Calculated properties

WC predicts that LaScPt2Zn (I-4m2) has a density of states within about 0.2 eV of the Fermi energy of 0.721 states/eV per atom.
MN15 gives ordered MgS0.5Se0.5 (P-4m2) a calculated minimum direct band gap of 5.034 eV.
WC gives CsRbZnSe (F-43m) a mean atomic volume of 32.9 Å3/atom.
PBEsol predicts that W3NbMo2Ru3Ni3 (P-1) has a calculated energy band gap of 0.00 eV.